{"compound": "boron-doped wurtzite AlN (6.25% of cation sites)", "system": "unstressed, one Al45B3N48 SQS, +P to −P along the lowest unconstrained path located, 48 f.u. switched", "method": "LDA", "remark": "not checked against measurements", "polarisation switching barrier [meV per formula unit]": 87.2}
{"compound": "calcium-doped HfO2 in the polar Pca2_1 phase, Ca on 3.12% of cation sites with compensating V_O on 1.56% of O sites", "system": "(111) epitaxial film, biaxial strain of +2%, alloy modelled by one Hf31CaO63 SQS, spatially uniform switching where the spacer layers turn polar and the polar layers turn into spacers", "method": "LDA", "remark": "not checked against measurements; the band's highest image may be no saddle; another path to the same state is lower", "polarisation switching barrier [meV per formula unit]": 98.5}
{"compound": "La- and F-doped o-Hf0.5Zr0.5O2 (Pca2₁), La on 6.25% of cation sites and F on 3.12% of anion sites", "system": "zero external stress, single Hf15Zr15La2O62F2 SQS cell, concerted ferroelectric switching by O migration across the cation layers via Pbcm", "method": "r2SCAN+rVV10", "remark": "not checked against measurements", "polarisation switching barrier [meV per formula unit]": 147.7, "energy difference between the reversed and initial states at fixed dopant positions [meV per formula unit]": 7.4, "spontaneous polarization Ps (half the switched charge along c) [μC cm⁻²]": 66.6}
{"compound": "wurtzite AlN with Sc on 33.3% of the cation sites", "system": "stress-free, one quasi-random Al32Sc16N48 cell, uniform polarization reversal through the layered hexagonal structure", "method": "HSE06 on r2SCAN+rVV10 geometries", "remark": "not checked against measurements", "polarisation switching barrier [meV per formula unit]": 80.3}
{"compound": "polar o-HfO2 co-doped on the cation sublattice with Y (6.25%) and Ta (6.25%)", "system": "zero stress, single Hf28Y2Ta2O64 SQS cell, homogeneous polarization switching with polar and spacer layers interchanged", "method": "r2SCAN+rVV10", "remark": "not checked against measurements; another path to the same state is lower", "polarisation switching barrier [meV per formula unit]": 81.3}
{"compound": "gadolinium-doped wurtzite GaN (16.7% of cation sites)", "system": "(0001) film, equibiaxial strain -1%, one SQS realization (Ga40Gd8N48), lowest unconstrained path found for polarization switching in 48 f.u.", "method": "LDA", "remark": "not checked against measurements", "polarisation switching barrier [meV per formula unit]": 98.1}
{"compound": "Hf0.5Zr0.5O2 in the polar orthorhombic Pca2_1 structure with Al replacing 6.25% and Ce replacing 3.12% of the cations, charge-balanced by vacancies on 1.56% of the O sites", "system": "unstressed, one Zr15Hf14Al2CeO63 SQS, +P to −P along the lowest unconstrained path located, 32 f.u. switched", "method": "LDA", "remark": "not checked against measurements", "polarisation switching barrier [meV per formula unit]": 25.0}
{"compound": "iron-doped Hf0.5Zr0.5O2 in the polar Pca2_1 phase, Fe on 6.25% of cation sites with compensating V_O on 1.56% of O sites", "system": "zero external stress, single Hf15Zr15Fe2O63 SQS cell, concerted ferroelectric switching by O migration across the cation layers via Pbcm", "method": "LDA", "remark": "not checked against measurements", "polarisation switching barrier [meV per formula unit]": 131.4, "energy difference between the reversed and initial states at fixed dopant positions [meV per formula unit]": 3.9, "spontaneous polarization Ps (half the switched charge along c) [μC cm⁻²]": 67.3}
{"compound": "lanthanum-doped Hf0.5Zr0.5O2 in the polar Pca2_1 phase, La on 6.25% of cation sites with compensating V_O on 1.56% of O sites", "system": "zero stress, single Hf15Zr15La2O63 SQS cell, homogeneous polarization switching with polar and spacer layers interchanged", "method": "GGA-PBEsol", "remark": "not checked against measurements", "polarisation switching barrier [meV per formula unit]": 48.5, "energy difference between the reversed and initial states at fixed dopant positions [meV per formula unit]": 26.8, "spontaneous polarization Ps (half the switched charge along c) [μC cm⁻²]": 46.5}
{"compound": "ZrO2 in the polar orthorhombic Pca2_1 structure with Y replacing 6.25% and Si replacing 3.12% of the cations, charge-balanced by vacancies on 1.56% of the O sites", "system": "zero stress, one Zr29Y2SiO63 SQS supercell, coherent switching path through the t-phase", "method": "r²SCAN", "remark": "not checked against measurements", "polarisation switching barrier [meV per formula unit]": 40.2, "energy difference between the reversed and initial states at fixed dopant positions [meV per formula unit]": 38.6, "spontaneous polarization Ps (half the switched charge along c) [μC cm⁻²]": 40.0}
{"compound": "aluminum-doped Hf0.5Zr0.5O2 in the polar Pca2_1 phase, Al on 6.25% of cation sites with compensating V_O on 1.56% of O sites", "system": "(001) layer under equibiaxial strain of +2%, one Hf15Zr15Al2O63 special quasi-random cell, domain-wall-free polarization reversal through the tetragonal phase", "method": "LDA", "remark": "not checked against measurements; the tetragonal structure is distorted", "polarisation switching barrier [meV per formula unit]": 39.3, "energy difference between the reversed and initial states at fixed dopant positions [meV per formula unit]": 32.0, "spontaneous polarization Ps (half the switched charge along c) [μC cm⁻²]": 40.7}
{"compound": "polar orthorhombic (Pca21) Hf0.25Zr0.75O2 with Ce on 3.12% of the cation sites", "system": "stress-free, one quasi-random Zr24Hf7CeO64 cell, uniform polarization reversal with oxygen crossing the cation planes, through Pbcm", "method": "r²SCAN", "remark": "not checked against measurements", "polarisation switching barrier [meV per formula unit]": 149.3, "energy difference between the reversed and initial states at fixed dopant positions [meV per formula unit]": -0.2, "spontaneous polarization Ps (half the switched charge along c) [μC cm⁻²]": 68.8}
{"compound": "ZrO2 in the polar orthorhombic Pca2_1 structure with La replacing 3.12% and Y replacing 3.12% of the cations, charge-balanced by vacancies on 1.56% of the O sites", "system": "zero stress, single Zr30LaYO63 SQS cell, homogeneous polarization switching with polar and spacer layers interchanged", "method": "r2SCAN+rVV10", "remark": "not checked against measurements", "polarisation switching barrier [meV per formula unit]": 39.0, "energy difference between the reversed and initial states at fixed dopant positions [meV per formula unit]": 18.4, "spontaneous polarization Ps (half the switched charge along c) [μC cm⁻²]": 47.4}
{"compound": "polar orthorhombic (Pca21) ZrO2 with Ta on 12.5% of the cation sites and compensating vacancies on 3.12% of the cation sites", "system": "stress-free, one quasi-random Zr27Ta4O64 cell, uniform polarization reversal through the tetragonal structure", "method": "LDA", "remark": "not checked against measurements", "polarisation switching barrier [meV per formula unit]": 42.2, "energy difference between the reversed and initial states at fixed dopant positions [meV per formula unit]": 8.4, "spontaneous polarization Ps (half the switched charge along c) [μC cm⁻²]": 58.4}
{"compound": "samarium-doped HfO2 in the polar Pca2_1 phase, Sm on 12.5% of cation sites with compensating V_O on 3.12% of O sites", "system": "unstressed, one Hf28Sm4O62 SQS, +P to −P along the lowest unconstrained path located, 32 f.u. switched", "method": "r2SCAN+rVV10", "remark": "not checked against measurements", "polarisation switching barrier [meV per formula unit]": 48.8}
{"compound": "polar o-ZrO2 co-doped on the cation sublattice with La (6.25%) and Nb (6.25%)", "system": "unstressed, one Zr28La2Nb2O64 SQS, +P to −P along the lowest unconstrained path located, 32 f.u. switched", "method": "GGA-PBEsol", "remark": "not checked against measurements; its saddle is one of uniform reversal", "polarisation switching barrier [meV per formula unit]": 19.3}
{"compound": "lutetium-doped wurtzite AlN (8.33% of cation sites)", "system": "unstressed, one Al44Lu4N48 SQS, +P to −P along the lowest unconstrained path located, 48 f.u. switched", "method": "r2SCAN+rVV10", "remark": "not checked against measurements", "polarisation switching barrier [meV per formula unit]": 77.2}
{"compound": "scandium-doped wurtzite GaN (50% of cation sites)", "system": "(0001) film, 0% biaxial strain, Ga24Sc24N48 SQS cell, homogeneous polarization switching via the h-BN-like structure", "method": "r2SCAN+rVV10", "remark": "not checked against measurements", "polarisation switching barrier [meV per formula unit]": 172.9, "energy difference between the reversed and initial states at fixed dopant positions [meV per formula unit]": 1.8}
{"compound": "ZrO2 in the polar orthorhombic Pca2_1 structure with Y replacing 3.12% and Ga replacing 3.12% of the cations, charge-balanced by vacancies on 1.56% of the O sites", "system": "unstressed, one Zr30YGaO63 SQS, +P to −P along the lowest unconstrained path located, 32 f.u. switched", "method": "LDA", "remark": "not checked against measurements; its saddle is one of uniform reversal", "polarisation switching barrier [meV per formula unit]": 20.7}
{"compound": "scandium-doped wurtzite AlN (25% of cation sites)", "system": "(0001) film, -1% biaxial strain, Al36Sc12N48 SQS cell, homogeneous polarization switching via the h-BN-like structure", "method": "r2SCAN+rVV10", "remark": "not checked against measurements", "polarisation switching barrier [meV per formula unit]": 356.4, "energy difference between the reversed and initial states at fixed dopant positions [meV per formula unit]": 4.1}
{"compound": "yttrium-doped wurtzite Al0.75Sc0.25N (16.7% of cation sites)", "system": "(0001) film, equibiaxial strain -1%, one SQS realization (Al28Sc12Y8N48), lowest unconstrained path found for polarization switching in 48 f.u.", "method": "GGA-PBEsol", "remark": "not checked against measurements", "polarisation switching barrier [meV per formula unit]": 52.9}
{"compound": "cerium-doped Pca2_1 ZrO2 (6.25% of cation sites) with the dopants filling neighbouring cation planes perpendicular to the polar c axis successively", "system": "unclamped Zr30Ce2O64 supercell, homogeneous polarization inversion via centrosymmetric Pbcm, O shifting across the cation planes", "method": "r2SCAN+rVV10", "remark": "not checked against measurements", "polarisation switching barrier [meV per formula unit]": 126.8, "energy difference between the reversed and initial states at fixed dopant positions [meV per formula unit]": -0.1, "spontaneous polarization Ps (half the switched charge along c) [μC cm⁻²]": 68.2}
{"compound": "polar orthorhombic (Pca21) Hf0.5Zr0.5O2 with Gd on 3.12% of the cation sites, Ga on 3.12% of the cation sites and compensating vacancies on 1.56% of the O sites", "system": "stress-free, one quasi-random Hf15Zr15GdGaO63 cell, uniform polarization reversal with the polar and spacer layers swapping roles", "method": "GGA-PBEsol", "remark": "not checked against measurements", "polarisation switching barrier [meV per formula unit]": 40.2, "energy difference between the reversed and initial states at fixed dopant positions [meV per formula unit]": 12.4, "spontaneous polarization Ps (half the switched charge along c) [μC cm⁻²]": 48.7}
{"compound": "wurtzite ZnO with uncompensated vacancies on 6.25% of the O sites", "system": "stress-free, Zn48O45 cell, lowest unconstrained path found for polarization reversal in 48 formula units", "method": "r²SCAN", "remark": "not checked against measurements", "polarisation switching barrier [meV per formula unit]": 57.4}